Simulation summary

Task: estimate the HSE06 result for MgZn4Se2Te3 [No. 119] (uniaxially strained by -1.2% along [001]).
Answer: calculated minimum vertical band gap 2.122 eV, ΔE vs. the undeformed cell 0.476 meV atom⁻¹ and uniaxial tensile stress (negative in compression) -0.459 GPa